single-layer WSe2 nanosheet, one impact of a neutral 25 eV Ar atom, incidence along the surface normal, lateral distance 0.51 Å to an Se at the top and 1.48 Å to a W 1.7 Å below the top, slab temperature 0 K, at peak projectile force by r²SCAN molecular dynamics (remark: one trajectory, not a mean) => force on the projectile 43.3 eV/Å, distance from the projectile to the nearest Se atom 1.60 Å, depth of the projectile (below the host's highest atom, negative above it) -1.30 Å, kinetic energy of the projectile 4.55 eV
(111)-oriented bixbyite Y2O3 with a clean surface, reaction Y* + CH3OH(g) → Y(OCH3)* + H* (on O) at a top Y atom (originally bonded to 5 O), 1.94 nm² slab cell by rev-vdW-DF2//r²SCAN+rVV10 (remark: not checked against measurements; a state may be metastable) => reaction energy of the ligand's uptake -2.11 eV
interstitial molecular O2 in amorphous indium gallium oxide (In:Ga = 1:5), at the edge of a void, where it stays an S = 1 O2 molecule at net charge 0, neither O attached to a metal atom by r²SCAN (remark: a learned potential made the glass; not checked against measurements, and a related check on crystals missed; one site in one model) => effective correlation energy U 0.60 eV
hydroxylated bixbyite In2O3(111) surface with a bridging OH density of 3.4 nm⁻², reaction O-H* + InCp → O-In* + CpH (first ligand exchange), in-plane supercell area 1.78 nm² by r²SCAN+rVV10 (remark: a bond of the adsorbed molecule has already changed) => zero-point correction to the adsorption energy before reaction 0.02 eV
amorphous In-Ga-Zn-O (In:Ga:Zn = 3:2:1), O atom (neighbours Ga at 1.85 Å (which has 4 O), Ga at 1.88 Å (4 O), In at 2.20 Å (5 O)), non-defective cell, melt-quench realization 6, spectrum broadened by 1 eV, photon energies calibrated using the experimental ZnO peak by r²SCAN with half a core hole (remark: not checked against measurements; a learned potential made the glass) => peak cross-section of the O K-edge absorption (1st of 2 peaks) 1.23 Mb, peak cross-section of the O K-edge absorption (2nd of 2 peaks) 0.49 Mb
the aqueous cleavage of the Si-H bond of Si(SiH3)3-H (a cluster model of silicon) by OH⁻, 4 further explicit waters, etchant at 1 mol/L, associative path by ωB97M-V/SMD//B3LYP-D4 (remark: this method missed its lab check) => Gibbs energy barrier at 25 °C (largest rise from the reactants or any minimum reached first) 76.1 kJ/mol, log10 of the Eyring rate per bond in s⁻¹ (25 °C, 1 mol/L of etchant) -0.5, log10 of the second-order Eyring rate constant per bond in L mol⁻¹ s⁻¹ (25 °C, dilute limit) -0.5
Nb_3 cluster on the clean α-Al2O3(0001) surface, most stable cluster geometry obtained, surface reaction not included by r²SCAN+rVV10 (remark: this method missed its lab check; a much lower form may have been missed; the heaped form may be barely stable, or a saddle) => binding energy per atom against isolated adatoms (positive if bound) 1.27 eV, energy to detach one atom as an isolated adatom 2.36 eV, energy per atom relative to the bulk metal 2.32 eV, binding energy per atom against free atoms (positive if bound) 4.44 eV
diffusion of the interstitial O along the coincidence interface of tetragonal MoSi2(110) with N-terminated TiN(111), 4:9 lattice match, 0.1° rotation, strains of 0.9% and 0.6% in TiN by RPBE (remark: the same calculation in r2SCAN missed its lab check; an idealized interface) => migration barrier (along [-111]) 1.27 eV, migration barrier (in the plane, perpendicular to [-111]) 1.27 eV, migration barrier in the easiest direction minus the bulk's 0.45 eV, migration barrier in the easiest direction minus the bulk's, plus the segregation energy -2.81 eV